First-principles data

## a-InGaZnO4 cooled at a rate of 3 × 10¹² K/s, O atom (bonded to 2 In and 1 Ga; to 1 In and 1 Ga without the defect; 3.52 Å from the defect) at an O vacancy (charge +2; the missing O was bonded to 2 In, 1 Ga and 1 Zn; nearest metals In at 2.3 Å, Zn at 2.4 Å, In at 2.4 Å, Ga at 2.7 Å and Zn at 3.2 Å)
DFT-r2SCAN results
remark: such values missed their lab check; a learned potential made the glass
¹⁷O QCC (C_Q): 5.76 MHz
EFG tensor asymmetry: 0.56

## gas-phase dissociation AlF3(NCMe)⁺ → AlF3 + MeCN⁺, NCMe: acetonitrile
ωB97M-V//ωB97X-D3(BJ) results
remark: not checked against measurements; unsure, as CCSD(T) disagrees
E_diss at 0 K: 1.20 eV

## Au(CH3N5)(OH)(H2O)2²⁺ (aq), square planar, singlet, ligand bound by 1 ring N, protonated at ring N; ligand, in any protonation state: 5-aminotetrazolate
ωB97M-V/SMD//B3LYP-D4 with 12 explicit outer waters results
total charge on the outer waters from IAO population analysis: 0.63 e

## HfCuGa [P63/mmc, #194], after r2SCAN structural relaxation
DFT-PBEsol results
remark: the lattice has imaginary phonons at 295 K in one or more functionals
average carrier speed at the Fermi level: 4.76 ×10⁵ m/s

## AlAs, Sb incorporated on the Al sublattice (Sb_Al), 1×10²⁰ cm⁻³ of defects in the +2 charge state, neglecting phonon-carrier scattering
HSE06 (partly with r²SCAN force constants) + T-matrix and Boltzmann transport results
remark: the same calculation in r2SCAN missed its lab check on dopants that give free carriers; the defect's scattering is probably a little low; from a small supercell, whose images affect the defect strongly
lattice thermal conductivity κ_L at room temperature including only the force-constant perturbation of the defect: 65.4 W/mK

## the transition state of the gas-phase reaction SiCl3(CH2CH2CH3) + SiH3NHSiH3 → SiCl2(N(SiH3)2)(CH2CH2CH3) + HCl, singlet path; second reactant: a molecular model of an imide bridge; surface modeled: silicon nitride
ωB97X-D3(BJ) results
length of the breaking Si–Cl bond: 2.82 Å
Si-Cl Mayer bond order (breaking bond): 0.35
length of the breaking H–N bond: 1.09 Å
H-N Mayer bond order (breaking bond): 0.67
bond-forming Si···N distance: 1.82 Å
Mayer bond order between the bond-forming Si and N atoms: 0.89

## fcc Cu Σ5 (310)[001] symmetric tilt grain boundary with Co segregant, on Cu sites, solute coverage 1.24 atoms/nm²
DFT (LDA) results
Co solute magnetic moment: 1.49 μB

## aqueous reaction HF + H14N6Si4 (SMILES N[Si]1(N)N[SiH2]N[SiH2]N[SiH2]N1) → SiF(NH2)2(NHSiH2NHSiH2NHSiH2NH2), 1 M in pure H2O, no dissociation, no explicit solvent waters
DLPNO-CCSD(T)/CBS//B3LYP-D4 plus ωB97M-V/SMD solvation results
remark: checked against only a few measurements; the continuum hydrates HF too weakly
reaction free energy at 25 °C: -51.5 kJ mol⁻¹